Si4C (100) surface (space group I-4m2), thickness t = 5.3 Å by PBEsol -> ⟨dNN⟩ 2.069 Å, height difference between the highest and lowest nuclei in the film 4.569 Å, closest atom–atom distance 1.862 Å
β-tin Si (110) surface (space group I41/amd), thickness t = 11.8 Å by PBEsol -> ⟨dNN⟩ 2.442 Å, height difference between the highest and lowest nuclei in the film 10.04 Å, closest atom–atom distance 2.417 Å
TaNbCS (010) surface (space group Imm2), thickness t = 6.3 Å by PBEsol -> ⟨dNN⟩ 2.219 Å, height difference between the highest and lowest nuclei in the film 5.175 Å, closest atom–atom distance 2.103 Å
Pt2Sn3 (0001) surface (space group P63/mmc), thickness t = 6.5 Å by PBEsol -> ⟨dNN⟩ 2.696 Å, height difference between the highest and lowest nuclei in the film 4.423 Å, closest atom–atom distance 2.655 Å
Ga2AsSb (11-20) surface (space group P3m1), thickness t = 8.4 Å by PBE -> ⟨dNN⟩ 2.517 Å, height difference between the highest and lowest nuclei in the film 7.207 Å, closest atom–atom distance 2.443 Å
NaInSe2 (11-20) surface (space group R-3m), thickness t = 4.0 Å by PBEsol -> ⟨dNN⟩ 2.670 Å, height difference between the highest and lowest nuclei in the film 2.493 Å, closest atom–atom distance 2.599 Å
Hf2TiCN2 (space group P3m1), (11-20) surface, 4.7 Å film by r2SCAN -> ⟨dNN⟩ 2.114 Å, height difference between the highest and lowest nuclei in the film 3.169 Å, closest atom–atom distance 2.065 Å
SnSi2CGe2 (space group I-4m2), (100) surface, 5.5 Å film by PBEsol -> ⟨dNN⟩ 2.229 Å, height difference between the highest and lowest nuclei in the film 4.972 Å, closest atom–atom distance 1.865 Å